Calculated properties

| Crystal | Case | Method | Remark | Result |
|---|---|---|---|---|
| gaseous OsI2⁺ | sextet, cation of: osmium diiodide | ωB97M-V//ωB97X-D3(BJ) | - | ΔEel(sextet → quartet) 0.16 eV |
| gaseous FeS⁺ | sextet, cation of: iron monosulfide | B2GP-PLYP-D3(BJ)//ωB97X-D3(BJ) | the quartet is spin-contaminated, so the true gap may differ much; a ground state's spin is unsure | ΔEel(sextet → quartet) 0.55 eV |
| gaseous ReS | name: rhenium monosulfide | r2SCAN-D4//ωB97X-D3(BJ) | a ground state's spin is unsure | ΔEel(sextet → quartet) 0.53 eV |
| gaseous ReI3⁻ | sextet, anion of: rhenium triiodide | r2SCAN-D4//ωB97X-D3(BJ) | - | ΔEel(sextet → quartet) 0.54 eV |
| gaseous MoCl(NH2)⁻ | sextet, anion of: amidochloromolybdenum | B2GP-PLYP-D3(BJ)//ωB97X-D3(BJ) | a ground state's spin is unsure | ΔEel(sextet → quartet) 0.17 eV |
| gaseous W(CO)(N2)⁺ | sextet, cation of: carbonyl(dinitrogen)tungsten | r2SCAN-D4//ωB97X-D3(BJ) | - | ΔEel(sextet → quartet) 0.28 eV |
| gaseous FeO2⁻ | sextet, anion of: iron dioxide | r2SCAN-D4//ωB97X-D3(BJ) | a ground state's spin is unsure | ΔEel(sextet → quartet) -0.13 eV; electronic energy of the S = 1/2 state with respect to the S = 5/2 state 0.05 eV |
| gaseous MoCl(OMe)⁻ | sextet, anion of: chloro(methoxo)molybdenum | PBE0-D3(BJ)//ωB97X-D3(BJ) | - | ΔEel(sextet → quartet) 0.63 eV |